Calculated properties

With DFT-LDA, we obtain for MgSiN2 [P3m1] an E_form of -1.12 eV per atom.
Calculations on tetragonal HfFePdSi2 [I-4m2, #119] with DFT (PBE) yield an E_form of -0.61 eV per atom.
Calculations on tetragonal KCuMnS2 [I-4m2, #119] with PET-OMat-S (machine-learned potential) yield an E_form of -0.74 eV per atom.
Calculations on monoclinic Hf3VB4 [Pm, #6] with PET-OMat-S (machine-learned potential) yield an E_form of -0.70 eV per atom.
With MACE-MPA-0 (machine-learned potential), we obtain for TiNiGe [P4/nmm] an E_form of -0.61 eV per atom.
With BLYP, we obtain for hexagonal TiRuC [P-62m, #189] (remark: doubtful: it includes the strain energy of another functional's geometry) an E_form of -0.26 eV per atom.
Calculations on tetragonal NaMn2InS4 [I-42m, #121] with DFT (PBE) yield an E_form of -0.73 eV per atom.
With PBE+D3(BJ), we obtain for trigonal In2AlAs2Sb [P3m1, #156] an E_form of -0.14 eV per atom.
Calculations on orthorhombic Hf3SnO8 [Amm2, #38] with MACE-MPA-0 (machine-learned potential) yield an E_form of -3.16 eV per atom.
Calculations on cubic PbSnS2 [Fd-3m, #227] with r2SCAN+SOC (remark: doubtful: it includes the strain energy of another functional's geometry) yield an E_form of -0.48 eV per atom.
With r2SCAN meta-GGA, we obtain for orthorhombic SrY [Cmmm, #65] an E_form of 0.25 eV per atom.
Calculations on monoclinic IrNi3Ge2Si2 [Pm, #6] with DFT (PBE) (remark: doubtful: it includes the strain energy of another functional's geometry) yield an E_form of -0.42 eV per atom.
With MACE-MPA-0 (machine-learned potential), we obtain for tetragonal tin monoxide (started as P4/nmm) (remark: doubtful: it includes the strain energy of another functional's geometry) an E_form of -1.39 eV per atom. Experiment gives SnO (P4/nmm) a formation enthalpy of -286 kJ/mol (298 K).
With DFT (PBE), we obtain for monoclinic Pb3Nb2O8 [C2, #5] (remark: doubtful: it includes the strain energy of another functional's geometry) an E_form of -1.97 eV per atom.
With DFT (PBE), we obtain for TaNbN2 [P-6] an E_form of -1.18 eV per atom.
With DFT (PBEsol), we obtain for InGaAs2 [P3m1] an E_form of -0.22 eV per atom.
With DFT (PBEsol), we obtain for Cs2TiBrI5 [I4mm] an E_form of -1.41 eV per atom.
With PET-OMat-S (machine-learned potential), we obtain for hexagonal Pd4In [P-6m2, #187] an E_form of -0.07 eV per atom.
With DFT (PBE), we obtain for CuTlC2O6 [R-3] an E_form of -1.04 eV per atom.
With PBE+U, we obtain for orthorhombic K2MnAlF7 [Imma, #74] an E_form of -3.40 eV per atom.
Calculations on cubic RbKCa2F6 [Fm-3m, #225] with MS2 (remark: doubtful: it includes the strain energy of another functional's geometry) yield an E_form of -3.37 eV per atom.
With r2SCAN meta-GGA, we obtain for rhombohedral Ta3MoO6 [R3, #146] (remark: doubtful: it includes the strain energy of another functional's geometry) an E_form of -2.19 eV per atom.
With r2SCAN meta-GGA, we obtain for PbMg5S3Se3 [Cm] an E_form of -1.35 eV per atom.
With PET-OMat-S (machine-learned potential), we obtain for hexagonal Be3InPAs2 [P-6m2, #187] an E_form of -0.04 eV per atom.